finite-field PBEsol gives those unreacted O-H bonds that were held in place (5 per cell) around the step O-H* + SiMe3(NMe2) → O-SiMe3* + HNMe2 on hydroxylated m-HfO2(001) with 7.6 bridging OH/nm² (1.1 nm² cell) (remark: not checked against measurements; the product may have lower forms; each bond is taken as a local mode) a total infrared stretching intensity after the reaction step, polarised perpendicular to the surface of 20 km/mol.